## monoclinic ordered Zr0.5Ti0.5O2 [No. 12], +2.4% strain applied along the [010] axis
GGA-PBEsol results
longest distance from O to its first shell of neighbours: 2.201 Å
mean transverse strain: -0.595 %

## monoclinic NiPtO4 [No. 12], -3% isotropic strain within the (100) plane
PBE+D3(BJ) results
longest distance from O to its first shell of neighbours: 2.007 Å
strain normal to the (100) plane: 2.758 %

## NbO2 [Pbca], -1% biaxial strain in the (001) plane
GGA-PBE results
longest distance from O to its first shell of neighbours: 2.203 Å
strain normal to the (001) plane: 0.796 %

## SrCaTi2O6 [Cmcm], -1% biaxial strain in the (001) plane
GGA-PBE results
longest distance from O to its first shell of neighbours: 1.991 Å
strain normal to the (001) plane: 0.782 %

## monoclinic PbGeO3 [No. 8], +2% strain applied along the [100] axis
LDA results
longest distance from O to its first shell of neighbours: 2.160 Å
mean transverse strain: -0.162 %

## orthorhombic VTaO5 [No. 31], -0.8% isotropic strain within the (010) plane
GGA-PBE results
longest distance from O to its first shell of neighbours: 2.155 Å
strain normal to the (010) plane: 0.866 %

## HfTiO4 [Pmmm], +0.75% uniaxial strain along [010]
r²SCAN results
longest distance from O to its first shell of neighbours: 2.099 Å
mean transverse strain: -0.097 %

## orthorhombic Ta2O5 [No. 59], -0.75% isotropic strain within the (100) plane
GGA-PBE results
longest distance from O to its first shell of neighbours: 2.207 Å
strain normal to the (100) plane: 0.599 %

## monoclinic AlSc3O6 [No. 8], -1.6% strain applied along the [010] axis
GGA-PBE results
longest distance from O to its first shell of neighbours: 2.391 Å
mean transverse strain: 0.338 %

## monoclinic ordered Na0.25Li1.75O [No. 8], +0.5% isotropic strain within the (010) plane
GGA-PBEsol results
longest distance from O to its first shell of neighbours: 2.291 Å
strain normal to the (010) plane: -0.274 %

## In2AlGaO6 [Cm], -1.5% biaxial strain in the (100) plane
GGA-PBEsol results
longest distance from O to its first shell of neighbours: 1.867 Å
strain normal to the (100) plane: 1.737 %

## monoclinic ordered Sn0.5Ge0.25Si0.25O2 [No. 6], -1.5% isotropic strain within the (001) plane
GGA-PBEsol results
longest distance from O to its first shell of neighbours: 2.273 Å
strain normal to the (001) plane: 1.742 %

## orthorhombic ordered Sn0.25Ge0.25Si0.5O2 [No. 71], at a pressure of 6 GPa
GGA-PBEsol results
longest distance from O to its first shell of neighbours: 1.992 Å
change in volume: -2.297 %

## orthorhombic PTaO4 [No. 65], +3% strain applied along the [010] axis
GGA-PBEsol results
longest distance from O to its first shell of neighbours: 1.756 Å
mean transverse strain: -0.393 %

## monoclinic ordered Ge0.5Si0.5O2 [No. 5], +1% isotropic strain within the (010) plane
GGA-PBE results
longest distance from O to its first shell of neighbours: 1.771 Å
strain normal to the (010) plane: -0.152 %

## Nb2WVO8 [C2/m], +1.6% biaxial strain in the (100) plane
GGA-PBE results
remark: not the ground state
longest distance from O to its first shell of neighbours: 2.075 Å
strain normal to the (100) plane: -1.943 %